monoclinic Mn7FeB8 (manganese iron boride) (space group Cm) | PET-OMat-S (machine-learned potential) | E_form: -0.51 eV atom⁻¹
monoclinic AuSn4Sb (gold tin antimonide) (space group C2/c) | HSE06 hybrid DFT (remark: doubtful: it includes the strain energy of another functional's geometry) | E_form: 0.07 eV atom⁻¹
trigonal Cd6S2Se3Te (space group P31m) | r2SCAN meta-GGA | E_form: -0.74 eV atom⁻¹
tetragonal Co4PdAl5 intermetallic (space group P4/mmm) | MACE-MPA-0 (machine-learned potential) | E_form: -0.65 eV atom⁻¹
tetragonal CuIn4AlSe8 (copper indium aluminum selenide) (space group P-42m) | GGA-PBEsol | E_form: -0.52 eV atom⁻¹
cubic Co4InS8 (cobalt indium sulfide) (space group F-43m) | GGA-PBEsol | E_form: -0.48 eV atom⁻¹
triclinic AlIn2Se3 (aluminum indium selenide) (space group P1), two-dimensional crystal, 1L nanosheet | TM (remark: doubtful: it includes the strain energy of another functional's geometry) | E_form: -0.53 eV atom⁻¹
tetragonal Au3Ag intermetallic (space group I4/mmm) | PET-MAD-S 1.6 (machine-learned potential) | E_form: -0.03 eV atom⁻¹
monoclinic NbWGe4 (niobium tungsten germanide) (space group C2/m) | WC (remark: doubtful: it includes the strain energy of another functional's geometry) | E_form: -0.16 eV atom⁻¹
In4PAs3 (space group R-3m) | HSE06 hybrid DFT (remark: doubtful: it includes the strain energy of another functional's geometry) | E_form: -0.06 eV atom⁻¹
RbK2V3Cl18 (space group Imm2) | SevenNet-0 (machine-learned potential) | E_form: -1.36 eV atom⁻¹
LaInZnTe3 (space group P21/m) | TM (remark: doubtful: it includes the strain energy of another functional's geometry) | E_form: -0.76 eV atom⁻¹
Ga2Sn2Bi (space group I4/mmm) | r2SCAN meta-GGA | E_form: 0.19 eV atom⁻¹
orthorhombic CaPb3O2Po2 (space group Imma) | DFT-LDA (remark: doubtful: it includes the strain energy of another functional's geometry) | E_form: -1.05 eV atom⁻¹
tetragonal HfZr2Ga2 intermetallic (space group P4/mbm) | SCAN (remark: doubtful: it includes the strain energy of another functional's geometry) | E_form: -0.63 eV atom⁻¹
rhombohedral Ni2Se3 (nickel selenide) (space group R-3c) | r2SCAN meta-GGA | E_form: -0.30 eV atom⁻¹
Ta2RuSi2 (space group C2/m) | r2SCAN+rVV10 | E_form: -0.59 eV atom⁻¹
monoclinic VB2F8 (space group C2/m) | r2SCAN+D3(BJ) | E_form: -3.00 eV atom⁻¹
Ga4SeS3 (space group Cm) | r2SCAN+D3(BJ) | E_form: -0.79 eV atom⁻¹
tetragonal VSnO4 (vanadium tin oxide) (space group I41md) | GGA-PBEsol | E_form: -2.01 eV atom⁻¹
tetragonal YZrBi intermetallic (space group I4/mmm) | r2SCAN+SOC (remark: doubtful: it includes the strain energy of another functional's geometry) | E_form: -0.67 eV atom⁻¹
rhombohedral Ti3InS6 (titanium indium sulfide) (space group R-3) | TM (remark: doubtful: it includes the strain energy of another functional's geometry) | E_form: -1.28 eV atom⁻¹
cubic Rb2NbI6 (rubidium niobium iodide) (space group Fm-3m) | r2SCAN+rVV10 (remark: doubtful: it includes the strain energy of another functional's geometry) | E_form: -1.33 eV atom⁻¹
tetragonal La4HfZrRu2As4O4 (space group I-42m) | MACE-MPA-0 (machine-learned potential) | E_form: -2.05 eV atom⁻¹
cubic NaLi3Ca4Tl4Sn4 (space group P-43m) | HSE06 hybrid DFT | E_form: -0.41 eV atom⁻¹
trigonal InB3N4 (space group P3m1) | r2SCAN meta-GGA | E_form: -0.35 eV atom⁻¹
orthorhombic Cd3HgS2SeTe (space group Amm2) | r2SCAN+D3(BJ) (remark: doubtful: it includes the strain energy of another functional's geometry) | E_form: -0.56 eV atom⁻¹
orthorhombic Ir2Sn intermetallic (space group Pnma) | SCAN (remark: doubtful: it includes the strain energy of another functional's geometry) | E_form: 0.11 eV atom⁻¹
FeIn2S4 (space group I-42m) | PET-OMat-S (machine-learned potential) | E_form: -0.47 eV atom⁻¹
monoclinic Ir7NiSn2Ge2 (iridium nickel tin germanide) (space group Cm) | HSE06 hybrid DFT (remark: doubtful: it includes the strain energy of another functional's geometry) | E_form: -0.16 eV atom⁻¹
Cu4C4N4SeS3 (space group R3m) | HSE06 hybrid DFT | E_form: 0.13 eV atom⁻¹
monoclinic In7GaSe8 (indium gallium selenide) (space group Cm) | N12 (remark: doubtful: it includes the strain energy of another functional's geometry) | E_form: -0.44 eV atom⁻¹